Simulation summary

Crystal & Symmetry & Method & Rigidity modulus [GPa] & Young's modulus of elasticity [GPa] \\
\hline
Hf7 Na1 Si7 Te7 & C2/c & DFT (r2SCAN) & 19 & 49 \\